cubic Zn3CuS4 in P-43m, #215
functional: HSE06
alloy formation enthalpy from the F-43m parent compounds ZnS and CuS: 61.26 meV per atom

ZnCu3S4 in P-43m
functional: HSE06
remark: doubtful
alloy formation enthalpy from the F-43m parent compounds ZnS and CuS: 42.83 meV per atom

ZnCuS2 in P-4m2
functional: PBEsol+D3(BJ)
remark: doubtful: the cell and its end members may not have kept one structure
alloy formation enthalpy from the F-43m parent compounds ZnS and CuS: 49.52 meV per atom